DFT results

At the PBEsol level, a (110) film of HgGd (thickness ~13 Å, Lu replacing the outermost Gd atoms) shows a density of states N(E) averaged over approximately EF ± 0.2 eV of 1.068 states/eV per atom, a spin polarisation of the electronic states near the Fermi level of 7.94 % and a largest atomic spin magnetic moment of 7.220 Bohr magnetons.
According to HSE06, a (110)-oriented surface of antimony thiophosphate (space group C2221, no. 20) (10.9-Å-thick slab) (remark: doubtful: the cells may differ in a second way, such as a distortion that only some of them made, so their differences needn't come from the stated change) has an E_vac − E_VBM of 6.78 eV.